Calculated properties

With HSE06 with spin-orbit coupling where it matters, at 300 K, we obtain for CdIn3GeN5 [P2_1] a conduction-band DOS effective mass from HSE06 of 0.11 m₀.
With r²SCAN+rVV10, we obtain for P4/nmm WO3(001) on I-42m Cu2WS4(001) an interfacial work of separation of 0.271 J m⁻², a shortest interatomic distance across the interface of 3.03 Å and an interfacial dipole energy of 0.139 eV.
With r²SCAN+rVV10, we obtain for the BaSiO3(001) [P2_12_12_1]/LiI(110) [Fm-3m] interface an interfacial work of separation of 0.634 J m⁻², a shortest interatomic distance across the interface of 1.80 Å and an interfacial dipole energy of -1.66 eV.
Calculations on ZnCr5S6 [P-31m] with r2SCAN meta-GGA (remark: the magnetic order is undecided) yield a net spin moment of 0.34 μ_B/atom.
With r²SCAN+rVV10, we obtain for the ZnS(110) [F-43m]/CaGeN2(110) [I-42d] interface, fit 2 an interfacial work of separation of 1.03 J m⁻², a shortest interatomic distance across the interface of 1.95 Å and an interfacial dipole energy of 2.09 eV.
Calculations on I4/mmm SnF4(001) on Pnma YCuS2(100) with r²SCAN+rVV10 with HSE06 band edges yield a ΔE_v (SnF4 relative to YCuS2) of -4.79 eV and a ΔE_c (SnF4 relative to YCuS2) of -1.89 eV.
Calculations on a PtO2(010) [Pnnm]/Si(110) [Fd-3m] junction with r²SCAN+rVV10 with HSE06 band edges yield a ΔE_v (PtO2 relative to Si) of -0.256 eV and a ΔE_c (PtO2 relative to Si) of 0.741 eV.
Calculations on a (105)-oriented Th2Zr2Ir surface [I4/mmm] with r2SCAN meta-GGA yield a surface energy of 0.94 J m⁻².